DFT results

When the band of the O-H stretch of OH bonded to Si (2 modes per cell) at the reacting site after the step O-MoOCl3* + H → O-MoOCl2* + HCl (earlier: MoOCl4 binds at O-H and loses Cl as HCl) on α-cristobalite SiO<sub>2</sub>(101) surface with 4.9 single silanol groups per nm² (1.6 nm² cell) is calculated with r2SCAN+rVV10 (remark: the product may have lower forms), the mean bond length ⟨r⟩ of the stretching bonds is 0.964 Å and the Cartesian spring constant between the bonded atoms along the internuclear axis is 49.0 eV/Å².